DFT results

H⁻ formation from gas-phase BH2(SiH3)⁻ by neutral loss of BH(SiH3) by ωB97M-V//ωB97X-D3(BJ) (remark: not checked against measurements) -> dissociation energy (T = 0 K) 4.35 eV
I⁻ formation from gas-phase AlBrI2⁻ by neutral loss of AlBrI by ωB97M-V//ωB97X-D3(BJ) (remark: not checked against measurements) -> dissociation energy (T = 0 K) 2.03 eV
the gas-phase dissociation Co(SiCl3)(CO)2⁺ → Co(CO)2⁺ + SiCl3 by ωB97M-V//ωB97X-D3(BJ) (remark: not checked against measurements) -> dissociation energy (T = 0 K) 1.79 eV
the gas-phase dissociation SOI2⁻ → SOI + I⁻ by ωB97M-V//ωB97X-D3(BJ) (remark: not checked against measurements) -> dissociation energy (T = 0 K) 0.82 eV
the gas-phase dissociation C2F4⁻ → CF2⁻ + CF2, parent molecule: tetrafluoroethylene by ωB97M-V//ωB97X-D3(BJ) (remark: not checked against measurements; the ion is at best metastable) -> dissociation energy (T = 0 K) 2.62 eV
the gas-phase dissociation Ru(CO)3(NCMe)⁻ → Ru(CO)3⁻ + MeCN, NCMe: acetonitrile by ωB97M-V//ωB97X-D3(BJ) (remark: not checked against measurements) -> dissociation energy (T = 0 K) 0.29 eV
the gas-phase dissociation CBrI2⁺ → CBrI⁺ + I by ωB97M-V//ωB97X-D3(BJ) (remark: not checked against measurements) -> dissociation energy (T = 0 K) 2.63 eV
bond cleavage in isolated Rh(CO)3(NO)⁻ giving Rh(CO)3 + NO⁻ by ωB97M-V//ωB97X-D3(BJ) (remark: not checked against measurements; the double hybrid and the other functionals disagree) -> dissociation energy (T = 0 K) 2.56 eV
gas-phase dissociation SnH(NMe2)⁺ → SnH + NMe2⁺ by ωB97M-V//ωB97X-D3(BJ) (remark: not checked against measurements; a ground state's spin is unsure; the ion is taken intact, though it has a lower isomer) -> dissociation energy (T = 0 K) 3.74 eV
gas-phase dissociation GaBr3(OMe2)⁺ → GaBr2(OMe2) + Br⁺ by ωB97M-V//ωB97X-D3(BJ) (remark: not checked against measurements) -> dissociation energy (T = 0 K) 5.97 eV
gas-phase dissociation InMe2(OiPr)⁺ → InMe(OiPr) + CH3⁺ by ωB97M-V//ωB97X-D3(BJ) (remark: not checked against measurements) -> dissociation energy (T = 0 K) 4.31 eV
loss of Br⁺ from gas-phase RhBr(CO)⁺ leaving neutral Rh(CO) by ωB97M-V//ωB97X-D3(BJ) (remark: not checked against measurements) -> dissociation energy (T = 0 K) 5.47 eV
gas-phase dissociation Ru(acac)3⁺ → Ru(acac)2⁺ + acac, acac: acetylacetonato by ωB97M-V//ωB97X-D3(BJ) (remark: not checked against measurements) -> dissociation energy (T = 0 K) 3.05 eV
the gas-phase dissociation SiH3(nBu)⁺ → SiH3 + nBu⁺ (rearranged) by ωB97M-V//ωB97X-D3(BJ) (remark: not checked against measurements) -> dissociation energy (T = 0 K) 1.10 eV
gas-phase dissociation ZnMePh⁻ → ZnMe + Ph⁻ by ωB97M-V//ωB97X-D3(BJ) (remark: not checked against measurements; the ion is at best metastable) -> dissociation energy (T = 0 K) 2.13 eV
gas-phase dissociation Hf(NH2)(NMe2)3⁺ → Hf(NMe2)3 + NH2⁺ by ωB97M-V//ωB97X-D3(BJ) (remark: not checked against measurements) -> dissociation energy (T = 0 K) 8.78 eV
dissociation of Zr(SH)⁺ into Zr and SH⁺ in the gas phase by ωB97M-V//ωB97X-D3(BJ) (remark: not checked against measurements; an atom's spin-orbit lowering may be too small) -> dissociation energy (T = 0 K) 7.50 eV
IrO⁻ formation by gas-phase elimination of atomic Br from IrOBr⁻ by ωB97M-V//ωB97X-D3(BJ) (remark: not checked against measurements; a ground state's spin is unsure) -> dissociation energy (T = 0 K) 4.15 eV
gas-phase dissociation Rh(MeCp)(CO)2⁻ → Rh(CO)2⁻ + MeCp by ωB97M-V//ωB97X-D3(BJ) (remark: not checked against measurements) -> dissociation energy (T = 0 K) 2.31 eV
WO2F⁻ formation by gas-phase elimination of atomic F from WO2F2⁻ by ωB97M-V//ωB97X-D3(BJ) (remark: not checked against measurements) -> dissociation energy (T = 0 K) 5.22 eV
Br⁻ formation from gas-phase SbF2Br⁻ by neutral loss of SbF2 by ωB97M-V//ωB97X-D3(BJ) (remark: not checked against measurements) -> dissociation energy (T = 0 K) 1.27 eV
Br⁺ loss from the rearranged gas-phase CHClBrI⁺ ion to give CHClI by ωB97M-V//ωB97X-D3(BJ) (remark: not checked against measurements) -> dissociation energy (T = 0 K) 4.60 eV
loss of Cl⁺ from gas-phase VCl4⁺ leaving neutral VCl3 by ωB97M-V//ωB97X-D3(BJ) (remark: not checked against measurements; unsure, as CCSD(T) disagrees) -> dissociation energy (T = 0 K) 6.31 eV
the gas-phase dissociation WOCl4(NHMe2)⁻ → WOCl4⁻ + HNMe2 by ωB97M-V//ωB97X-D3(BJ) (remark: not checked against measurements) -> dissociation energy (T = 0 K) 0.76 eV
loss of H⁺ from gas-phase C4H2⁺ leaving neutral CHCCC, parent molecule: butadiyne by ωB97M-V//ωB97X-D3(BJ) (remark: not checked against measurements) -> dissociation energy (T = 0 K) 9.07 eV
loss of O⁺ from gas-phase RuOCl3⁺ leaving neutral RuCl3 by ωB97M-V//ωB97X-D3(BJ) (remark: not checked against measurements) -> dissociation energy (T = 0 K) 7.67 eV
gas-phase dissociation HNEtMe⁺ → CH3NHCHCH3 + H⁺, parent molecule: ethylmethylamine by ωB97M-V//ωB97X-D3(BJ) (remark: not checked against measurements) -> dissociation energy (T = 0 K) 9.21 eV
the gas-phase dissociation PMe2(NHtBu)⁺ → PMe2⁺ + NHtBu by ωB97M-V//ωB97X-D3(BJ) (remark: not checked against measurements) -> dissociation energy (T = 0 K) 3.83 eV
gas-phase dissociation SiBr(OMe)⁺ → SiBr + OCH3⁺ (rearranged) by ωB97M-V//ωB97X-D3(BJ) (remark: not checked against measurements) -> dissociation energy (T = 0 K) 2.95 eV
the gas-phase dissociation RuCpH(CO)⁺ → RuCp(CO)⁺ + H by ωB97M-V//ωB97X-D3(BJ) (remark: not checked against measurements) -> dissociation energy (T = 0 K) 2.13 eV
gas-phase dissociation n-C3F7OCF=CF2⁻ → CF2CFOCF2CF2 + CF3⁻, parent molecule: perfluoro(propyl vinyl ether) by ωB97M-V//ωB97X-D3(BJ) (remark: not checked against measurements) -> dissociation energy (T = 0 K) 2.60 eV
the gas-phase dissociation Mo(iPr)Cl5⁺ (rearranged) → Mo(iPr)Cl4 + Cl⁺ by ωB97M-V//ωB97X-D3(BJ) (remark: not checked against measurements) -> dissociation energy (T = 0 K) 7.78 eV